Ti$_{2}$MnFe (space group P4/mmm)
functional: DFT-r2SCAN
average net Bader charge per Ti atom: 1.20 e
average net Bader charge per Mn atom: -1.06 e
average net Bader charge per Fe atom: -1.35 e

LaCu$_{3}$Zn (space group I4mm)
functional: DFT-r2SCAN
L*: 83
CIELAB a*: 2
CIELAB b* (+ yellow, − blue): 11
C* (CIELAB color): 11

Mg$_{2}$PtAu (space group P4/mmm)
functional: DFT-r2SCAN
shear modulus: 35.2 GPa
Young's modulus E: 95.6 GPa
Poisson's ratio: 0.36
mass density: 11.1 g/cm³
incompressibility K: 112 GPa
universal anisotropy index (5G_V/G$_{R}$ + K$_{V}$/K$_{R}$ − 6): 6.4

YAsSe$_{4}$ (space group P-1)
functional: r2SCAN+rVV10
m$_{e}$* at 13° from [110]: 0.46 m_e
m$_{e}$* at 17° from [1−10]: 0.57 m_e
effective electron mass at 16° to the ab-plane normal: 3.2 m_e

Mg$_{2}$AuAl$_{3}$ (space group P6$_{3}$/mmc)
functional: DFT-r2SCAN
formation energy per atom: -0.3 eV/atom

Mg$_{3}$PoSe$_{2}$ (space group Cc)
functional: r2SCAN+rVV10
volume: 29 Å3/atom

Mg$_{2}$Ir$_{5}$SiB$_{2}$ (space group P4/mbm)
functional: DFT-r2SCAN
shear modulus: 126 GPa
Young's modulus E: 326 GPa
Poisson's ratio: 0.29
mass density: 14 g/cm³
incompressibility K: 258 GPa
universal anisotropy index (5G_V/G$_{R}$ + K$_{V}$/K$_{R}$ − 6): 0.22

V$_{2}$InC (space group P6$_{3}$/mmc)
functional: DFT-r2SCAN
formation energy per atom: -0.4 eV/atom

Ba$_{2}$YO$_{3}$F (space group P4/nmm)
functional: DFT-r2SCAN
bulk modulus B: 83 GPa

SiOF2 (space group P21)
functional: r2SCAN+rVV10
mean atoms-in-molecules (AIM) basin volume for Si: 2.7 Å³
mean atoms-in-molecules (AIM) basin volume for O: 17.5 Å³
mean atoms-in-molecules (AIM) basin volume for F: 16.3 Å³

MgRuGa (space group Amm2)
functional: DFT-r2SCAN
unscreened Drude plasma frequency ħω_p: 4.28 eV
smallest principal Drude plasma energy ħω_p: 4.08 eV
lowest plasmon energy: 17.52 eV
fraction of incident sunlight absorbed by an opaque specimen: 49 %
VLT (10 nm film): 31 %
hyperbolic window width: 0.00 eV

Sc$_{2}$Zn$_{2}$In (space group P4/mbm)
functional: DFT-r2SCAN
maximum ρλ over the transport axes: 29.4 ×10⁻¹⁶ Ω m²